According to r2SCAN+rVV10, MnSe3Zr in P2_1/m has an elastic shear modulus of 25.4 GPa, a modulus of elasticity of 65.0 GPa, a Poisson's ratio of 0.28, a crystallographic density Dx of 5.45 g/cm³, a B of 48.4 GPa and an elastic anisotropy index Aᵁ of 0.90. According to r2SCAN+rVV10, ClGdI2 in C2/m has an average Bader volume per Gd atom of 17.5 Å3, an average Bader volume per I atom of 51.5 Å3 and an average Bader volume per Cl atom of 35.0 Å3. According to r²SCAN, Ga2Mg3Rh3 in Immm has a dNN(Rh–Ga) of 2.51 angstrom and a dNN(Mg–Rh) of 2.63 angstrom. According to r²SCAN, CaTi2N3 in Immm has a resistivity–mean free path product along the worst axis of 29.5 ×10⁻¹⁶ Ω m².